r2SCAN ΔSCF on r2SCAN+rVV10 geometries run on hydroxylated monoclinic HfO2(-111), with 2.3 terminal OH and 2.3 bridging OH per nm², surface O atom (bonded to 2 Hf, and to Hf of the adsorbate; 0.7 Å below the adsorbate-free surface's top heavy atom) beside the adsorbed product of the step (O)2Hf(C5H5)(NMe2)* + H2O → (O)2Hf(C5H5)(OH)* + HNMe2 (earlier: HfCp(NMe2)3 binds at O-H and loses NMe2 as HNMe2, then the grafted group loses NMe2 as HNMe2 to another O-H), coverage 0.76 per nm² (remark: its lab check passed, but had no case like this; the product may have lower forms) finished: core-level O 1s binding energy (from the vacuum level of the adsorbate-free surface, calibrated to one measured line) = 535.11 eV, core-level O 1s binding-energy shift (relative to the substrate's own line) = -0.10 eV, initial-state part of the O 1s shift (relative to the substrate's own line) = -0.18 eV, final-state (screening) part of the O 1s shift (relative to the substrate's own line) = 0.08 eV
hybrid DFT (HSE06) run on zinc-blende AlAs [F-43m], interstitial Cl (remark: a lower state may be missing; this method missed its lab check) finished: transition level above valence band (+1/-1) = 1.09 eV, transition level below conduction band (+1/-1) = 1.00 eV
r2SCAN with HSE06 band edges run on cubic scandium oxide, Mo dopant on a Sc site, at the 8a Wyckoff position, CN = 6 (O), d_avg = 2.12 Å, growth conditions most favourable for incorporation, Δμ(Mo) = 0 eV, Δμ(Sc) = -4.9 eV, zero = pure element (remark: not checked against measurements) finished: formation energy with Fermi level at valence band top (charge +3) = -7.34 eV, formation energy with Fermi level at valence band top (charge +2) = -5.37 eV, formation energy with Fermi level at valence band top (charge +1) = -2.69 eV, formation energy with Fermi level at valence band top (charge 0) = 0.54 eV, formation energy with Fermi level at valence band top (charge -1) = 5.80 eV, formation energy with Fermi level in mid gap = 0.16 eV
RPBE ΔSCF on r2SCAN+rVV10 geometries run on adsorbate-free (111) surface of CoSi2 with Si/Co/Si as its top three atomic layers, Cl atom (in Cl2In; bonded to In) of reacted InCl3 (split into Cl2In (on Co and Si) and Cl (on Co and Si)), at a coverage of 0.91/nm² (remark: not checked against measurements; other products may be lower; a charge-transfer final state, so the main line may lie higher) finished: core-level Cl 2p3/2 binding-energy shift (relative to Cl bonded to In in gaseous InCl3, after adding the adsorbate-free surface's work function) = -2.39 eV
TASK on r2SCAN geometries run on Sb-doped Si (Fd-3m, 3.9×10²⁰ cm⁻³, 0.781 at.% substitutional Sb), neutral dopants in a periodic supercell, undoped r2SCAN lattice parameters, without SOC (remark: the same calculation in HSE06 missed its lab check) finished: theoretical change in the band gap on doping (between the host-like band edges) = -0.020 eV
HSE06 ΔSCF on r2SCAN+rVV10 geometries run on amorphous SiO2 with 4.1 OH per nm², C atom (in C12H33HfN4; bonded to 3 H and N; C-N 1.48 Å) of reacted Hf(NEtMe)4 (turned into C12H33HfN4 (with H from the slab, on O)), coverage 0.69 per nm² (remark: its lab check passed, but had no case like this; one small patch, and a learned potential made the glass; the surface is metastable, as it has a lower form; other products may be lower) finished: core-level C 1s binding energy (from the vacuum level of the adsorbate-free surface, calibrated to one measured line) = 290.69 eV
r2SCAN-D4//ωB97X-D3(BJ) (ωB97X-V for some structures) run on gas-phase abstraction Ni(tmeda)Cl2 + SiH3 → Ni(tmeda)Cl + SiH3Cl, tmeda: tetramethylethylenediamine (remark: the same calculation in ωB97M-V missed its lab check on activation energies; the saddle lies below the separated products) finished: activation enthalpy at 298 K (from separated reactants, doublet path) = -101.1 kJ/mol
DFT (r2SCAN) run on amorphous indium zinc oxide with an atomic In:Zn ratio of 1:1, Zn atom (bonded to 4 O; 2.99 Å from the defect) at an O vacancy (charge +2; the missing O was bonded to 2 In and 2 Zn; nearest metals Zn at 2.1 Å, In at 2.3 Å, In at 2.5 Å, Zn at 3.0 Å and Zn at 3.1 Å) (remark: such values missed their lab check; a learned potential made the glass) finished: quadrupole coupling C_Q of ⁶⁷Zn = -12.9 MHz, field-gradient asymmetry η = 0.26
DFT (r2SCAN) run on amorphous In-Ga-Zn oxide (In:Ga:Zn = 2:2:1), O atom (bonded to 1 In and 2 Ga; 2.45 Å from the defect) at interstitial H (charge -1; as H on metal; nearest metals In at 1.7 Å, Ga at 2.5 Å, Ga at 2.6 Å, Zn at 3.2 Å and Ga at 3.3 Å) (remark: such values missed their lab check; a learned potential made the glass; usually not the lowest form at this charge; includes a lasting rearrangement of the glass) finished: quadrupole coupling C_Q of ¹⁷O = 5.72 MHz, field-gradient asymmetry η = 0.25
PBEsol ΔSCF on r2SCAN+rVV10 geometries run on Si(100)-(2×1) with one OH and one H coadsorbed on each dimer in a non-alternating arrangement along the row, Si atom (in SiH3; bonded to 3 H, and to Si of the surface) of reacted Si2H6 (split into SiH3 (on Si) and H4OSi (with OH from the slab, with no bond to the surface)), at a coverage of 0.85/nm² (remark: its lab check passed, but had no case like this; other products may be lower) finished: core-level Si 2p3/2 binding energy (from the vacuum level of the adsorbate-free surface, calibrated to one measured line) = 104.58 eV, core-level Si 2p3/2 binding-energy shift (relative to the substrate's own line) = 0.87 eV
DFT (r2SCAN) run on a-InGaZnO4 cooled at a rate of 3 × 10¹² K/s, Zn atom (bonded to 4 O; 2.51 Å from the defect) at interstitial H (charge -1; as H on metal; nearest metals Zn at 1.8 Å, In at 1.9 Å, Zn at 2.5 Å, In at 3.4 Å and Zn at 3.5 Å) (remark: not checked against measurements; a learned potential made the glass; usually not the lowest form at this charge; includes a lasting rearrangement of the glass; without the cell's charged background, about 0.2 eV higher per unit of positive charge; with the core hole its sign may differ) finished: initial-state Zn 1s binding-energy shift (relative to its element's mean in the defect-free film) = 0.25 eV, initial-state Zn 1s binding-energy shift (relative to the same atom without the defect) = 0.15 eV
r2SCAN on a learned potential's geometries run on additional H atom in a-Ru50Ta50, averaged over cells (remark: a learned potential made the glass) finished: mean hop length along the easiest endless path = 1.4 Å
r2SCAN + spin-orbit coupling + Boltzmann transport with a constant mean free path run on ZrMoP [P-62m], r2SCAN structure (remark: not checked against measurements) finished: transverse orbital magnetoresistance Δρ/ρ (averaged over three axes, with field times mean free path at 100 T nm) = 3.2 %, transverse orbital magnetoresistance Δρ/ρ (averaged over three axes, with field times mean free path at 1000 T nm) = 74 %, longitudinal orbital magnetoresistance Δρ/ρ (averaged over three axes, with field times mean free path at 100 T nm) = 1.6 %, longitudinal orbital magnetoresistance Δρ/ρ (averaged over three axes, with field times mean free path at 1000 T nm) = 30 %
PBEsol ΔSCF on r2SCAN+rVV10 geometries run on bare RuAl (110) substrate, Cl atom (bonded to Al and 2 Ru of the surface) of reacted SiH3Cl (split into SiH (on Ru), 2 × H (on Ru) and Cl (on Al and Ru)), at a coverage of 1.00/nm² (remark: its lab check passed, but had no case like this; other products may be lower) finished: core-level Cl 2p3/2 binding energy (from the Fermi level, calibrated to one measured line) = 198.98 eV
transition-state theory with Eckart tunneling on PW6B95-D3(BJ)//ωB97X-D3(BJ) run on gas-phase reaction Si(CH3)3(OCH3) + Si(OOH)(OSiH3)3 → Si(CH3)3(OOSi(OSiH3)3) + CH3OH, second reactant: a molecular model of a hydroperoxide; surface modeled: silica (remark: not checked against measurements) finished: log10 of the rate constant in cm³ molecule⁻¹ s⁻¹ (100 °C, high-pressure limit) = -29.4, log10 of the rate constant in cm³ molecule⁻¹ s⁻¹ (200 °C, high-pressure limit) = -27.0, log10 of the rate constant in cm³ molecule⁻¹ s⁻¹ (300 °C, high-pressure limit) = -25.3, log10 of the rate constant in cm³ molecule⁻¹ s⁻¹ (400 °C, high-pressure limit) = -24.2
ωB97M-V without VV10//ωB97X-D3(BJ) run on gaseous GaF(OH), name: fluoro(hydroxo)gallium (remark: not checked against measurements) finished: mean static electronic polarizability = 5.43 Å³
r2SCAN+rVV10//rev-vdW-DF2 run on elementary step AlBrCl3* → AlBrCl2* + Cl* on the Al-terminated (110) surface of γ-TiAl (remark: this method puts whole depositions too far uphill; the slab's lower magnetic state isn't used) finished: reaction energy (each species adsorbed separately) = -0.27 eV
r2SCAN-D4//ωB97X-D3(BJ) (ωB97X-V for some structures) run on gas-phase reaction MoOF4 + Si(OH)2(OSiH3)2 → MoO(OSi(OH)(OSiH3)2)F3 + HF, second reactant: a molecular model of a geminal silanol; surface modeled: silica (remark: not checked against measurements) finished: activation enthalpy at 298 K (from separated reactants, singlet path) = -1.1 kJ/mol
RPBE//r2SCAN+rVV10 run on GaN(10-10) with adsorbed NH2 (one per top Ga) and H (one per top N), reaction N-H* + MoO2Cl2 → N-MoO2Cl* + HCl (first ligand exchange), 0.99 nm² surface cell (remark: not checked against measurements) finished: adsorption energy before reaction (negative if bound) = -0.21 eV, reaction energy (from the separated reactants to the separated products) = 0.62 eV, reaction energy (from the separated reactants to the separated products, at the best site found) = 0.42 eV, reaction energy (from the separated reactants to the adsorbed products, before desorption) = -0.31 eV, desorption energy of the gaseous product = 0.93 eV
hybrid DFT (HSE06) run on gamma-indium monoselenide [R3m, no. 160], B dopant on a Se site, 3a site, CN = 3 (In), d_avg = 2.65 Å finished: zero phonon line (electron capture at charge 0) = 0.81 eV, relaxation energy (electron capture at charge 0) = 0.33 eV, mean phonon energy (electron capture at charge 0) = 25 meV, lower bound on the Huang Rhys factor (electron capture at charge 0) = 12.9, classical barrier to nonradiative capture (electron capture at charge 0) = 0.18 eV, emission peak if radiative (electron capture at charge 0) = 0.49 eV
hybrid DFT (HSE06) run on substitutional C at the Se site in a freestanding 2H-WSe2 monolayer under a compressive biaxial strain of 2% (remark: such sites, shapes and spins missed their lab check) finished: net spin moment (charge 0) = 0.0 μB, distance from the C atom to its nearest neighbour, W (charge 0) = 2.01 Å, Bader charge of the C atom (charge 0) = -1.06 e, net spin moment (charge -1) = 1 μB, distance from the C atom to its nearest neighbour, W (charge -1) = 2.03 Å, Bader charge of the C atom (charge -1) = -1.12 e
DFT (r2SCAN) run on amorphous In-Ga-Zn oxide (In:Ga:Zn = 3:1:2), O atom (bonded to 1 In, 1 Ga and 1 Zn; 2.86 Å from the defect) at an O vacancy holding one H (charge +1; as H on metal; the missing O was bonded to 1 In, 1 Ga and 2 Zn; nearest metals Zn at 2.0 Å, Zn at 2.0 Å, In at 2.5 Å, Ga at 2.9 Å and Ga at 3.2 Å) (remark: not checked against measurements; a learned potential made the glass; without the cell's charged background, about 0.2 eV higher per unit of positive charge; with the core hole its sign may differ) finished: initial-state O 1s binding-energy shift (relative to its element's mean in the defect-free film) = 0.18 eV, initial-state O 1s binding-energy shift (relative to the same atom without the defect) = 0.03 eV
HSE06 on r2SCAN geometries run on amorphous oxide with a metal composition of In:Ga:Zn = 2:1:2, O atom (bonded to 2 Ga and 1 Zn; 2.41 Å from the defect) at interstitial H (charge -1; as H on metal; nearest metals Zn at 1.6 Å, Zn at 1.7 Å, Ga at 2.8 Å, Zn at 3.3 Å and Ga at 3.3 Å) (remark: such values missed their lab check; a learned potential made the glass; usually not the lowest form at this charge; the sign means little, as η is near 1) finished: quadrupole coupling C_Q of ¹⁷O = -4.79 MHz
scalar-relativistic MP2 run on pair of neutral Ni and Nb atoms in vacuum, lowest electronic state found, head-on collision, vs. center-of-mass energy (remark: not checked against measurements; less sure, as one determinant describes the pair poorly) finished: distance of closest approach (at 100 eV) = 1.007 Å, distance of closest approach (at 300 eV) = 0.801 Å